DFT results

reaction Ru(cymene)(chd)(g) + 5 CH3CH2OH(g) → Ru(s) + 5 CH3CHO(g) + 8 C2H4(g), chd: 1,3-cyclohexadiene, cymene: p-cymene; rev-vdW-DF2 (remark: this method missed its lab check, putting depositions too far uphill); reaction energy without zero-point or thermal corrections: 7.37 eV; reaction free energy ΔG(T = 200 °C, pi = 1 bar for each gas): 0.56 eV; reaction free energy ΔG(T = 300 °C, pi = 1 bar for each gas): -0.66 eV; reaction free energy ΔG(T = 400 °C, pi = 1 bar for each gas): -1.87 eV